DFT results

| formula | symmetry | system | method | remark | result |
|---|---|---|---|---|---|
| Ca1 Cs1 H4 Na1 | I4mm, #107 | - | PBEsol+D3(BJ) | without LO-TO splitting | highest optical phonon frequency at Γ 1295 cm-1 |
| C1 Si3 | P$\bar{6}$m2, #187 | +1.5% biaxial strain in the (0001) plane | PET-OMat-S (machine-learned potential) | - | frequency of the lowest Γ-point optical mode (negative values denote imaginary frequencies) 80.50 cm-1 |